{"compound": "ordered Hg0.25Zn0.75Se0.5Te0.5", "space_group": "#25", "system": "ε_[100] = +1%, uniaxial", "method": "PBEsol+D3(BJ)", "m_e* [m0]": 0.04}